[DFT (r2SCAN)] Pt2Tl3 in R-3c, (10-11) surface: surface energy = 0.7 J/m2
[hybrid DFT (HSE06)] Ag2HgGeTeSe3 in Cm: calculated band gap = 0.4 eV
[hybrid DFT (HSE06)] wurtzite-derived Zn2PN3: calculated least direct gap = 4.97 eV, density = 5.38 g/cm³, energy above competing phases = -177 meV/atom
[hybrid DFT (HSE06)] Sr7Ti6Ir2VO24 in P1: volume = 12 Å³/atom
[DFT (r2SCAN)] CeHfO4 (cerium hafnium oxide) in C2/c: formation energy = -3.7 eV/atom
[r²SCAN+DMFT at 600 K with a fixed double counting, paramagnetic] Mn2VGe (manganese vanadium germanide) in Fm-3m, double counting: fixed, kelvin: 600: paramagnet's gap by DMFT = 0.0 eV, paramagnet's largest lasting local moment along one axis by DMFT = 0.68 μB, largest instantaneous local moment along one axis by DMFT = 2.11 μB
[DFT (r2SCAN)] BaGa2As2 (barium gallium arsenide) in P21/c: formation energy = -0.8 eV/atom
[hybrid DFT (HSE06)] Ag3AsSe4 in Pmn21: calculated band gap = 0.9 eV